Simulation summary

Al6LaY (#187), Va(La)⁰ defect, supercell of 48 atoms by r²SCAN → average outward relaxation of the first-neighbor shell around the defect -0.224 Å, maximum displacement of a host atom from its unrelaxed position 0.309 Å
In5P3Sb2 (Cm), neutral Sb vacancy (site 2 of 2), 30-atom cell by r²SCAN → average outward relaxation of the first-neighbor shell around the defect -0.401 Å, maximum displacement of a host atom from its unrelaxed position 0.592 Å